tetragonal Ni-Al compound Ni4Al in P4/mmm by r2SCAN meta-GGA -> formation energy -0.3 eV per atom